Simulation summary

Formula; Space group; Case; experiment; Functional; Remark; Result
tetragonal ZrIr2In; I4/mmm; -; -; DFT (r2SCAN); -; cell volume per atom 17 Å3/atom
Sc2MoAl2Ga; C2/m; -; -; SCAN+rVV10; -; cell volume per atom 18 Å3/atom
tetragonal In3BiTe4; I4/mmm; -; -; DFT-PBEsol; -; cell volume per atom 31 Å3/atom
monoclinic Au2Ag3; C2/m; -; -; RPA@r2SCAN; -; formation energy per atom -0.1 eV per atom
monoclinic ordered Mg0.4Cd0.4Hg0.2Se0.2Te0.8; Cm; -2% biaxial strain in the (010) plane; -; hybrid DFT (HSE06); -; "calculated min. direct gap 1.571 eV; energy relative to the unstrained structure 5.540 meV per atom; ⟨σ_∥⟩ (tension positive) -1.326 GPa"
monoclinic ordered Zn0.5Cd0.5P2; Pc; -; -; DFT (r2SCAN); without LO-TO splitting; highest optical phonon frequency at Γ 468 cm-1
rhombohedral ordered In0.2Al0.8P0.8As0.2; R3m; +1% uniaxial strain along [1-100]; -; DFT (r2SCAN); -; "softest optical mode frequency at q = 0 (negative if unstable) 51.65 cm-1; mean clamped-ion dielectric constant 7.883; n_∞ (orientational average) 2.808"
SbF3; Ama2; at 1.5 GPa; -; r2SCAN+D3(BJ); without LO-TO splitting; highest optical phonon frequency at Γ 573 cm-1
rhombohedral VMoF6; R-3; +1.5% uniaxial strain along [11-20]; -; MACE-MPA-0 (machine-learned potential); -; cell volume per atom 14 Å3/atom
Ga5N2As2Sb; R3m; -; -; DFT (r2SCAN); -; softest optical mode frequency at q = 0 (negative if unstable) 39.12 cm-1
tetragonal AuInAg2; P4/mmm; -; -; DFT-PBEsol; -; "density of states within about 0.2 eV of the Fermi energy 0.265 states/eV per atom; Hill-averaged shear modulus G_H 16.06 GPa; Young's modulus E in the Hill approximation 45.81 GPa; C11 117.6 GPa; C12 88.98 GPa; C13 103.4 GPa"
hexagonal LaRhP; P-6m2; -; LaRhP (I41md): band gap = 0 eV (a metal, no gap); DFT (r2SCAN); -; calculated energy gap 0.0 eV